Benchmark for chrysoberyl-type BeCr2O4

### Density
| source | value | notes |
|---|---|---|
| measured | 4420 kg/m³, or 4.42 g/cm³ | - |
| r2SCAN+rVV10 | 4.69 g/cm³ | calculated |
| r2SCAN+U | 4.63 g/cm³ | calculated |
| r2SCAN | 4.65 g/cm³ | calculated |
| HSE06 | 4.68 g/cm³ | calculated |